HSEsol predicts that CsYSiS4 [P212121] has a theoretical E_g of 3.9 eV. When CsYSiS4 (orthorhombic) is measured, the band gap is 3.8 eV. PBE predicts that LiCl [Pm-3n, no. 223] has a theoretical E_g of 5.4 eV. Measurements on LiCl (NaCl structure, Fm-3m) find a band gap of 9.5 eV (approximate value). PBEsol gives RbK5O3 [P4/nmm, no. 129] a theoretical E_g of 1.9 eV. r²SCAN predicts that Ti3SiC [Pm-3m, no. 221] has a theoretical E_g of 0.0 eV. r²SCAN predicts that Ni2ZrSn [Fm-3m, no. 225] has a theoretical E_g of 0.0 eV. Experiment gives it a band gap of 0 eV (Heusler, a metal, no gap). HSE06 predicts that RbYTe5 [P4bm, no. 100] has a theoretical E_g of 0.8 eV. r²SCAN gives BaAuSn [Pnma, no. 62] a theoretical E_g of 0.0 eV. r²SCAN predicts that Li2Ni5H7 [C2/m, no. 12] has a theoretical E_g of 0.0 eV. PBEsol predicts that Sm2Mg5Ni2Cd [C2/m, no. 12] (remark: 4f levels left out) has a theoretical E_g of 0.0 eV. r²SCAN+rVV10 gives TlScZrS4 [C2/m] a theoretical E_g of 1.5 eV. r²SCAN gives YAlTeO6 [P312, no. 149] a theoretical E_g of 4.3 eV. PBE gives SmAu2In [Fm-3m, no. 225] (remark: 4f levels left out) a theoretical E_g of 0.0 eV.